DFT results

Task: estimate the PBE result for As4 Cs1 Ru4 Th1 (P4/mmm).
Answer: computed E<sub>gap</sub> 0.00 eV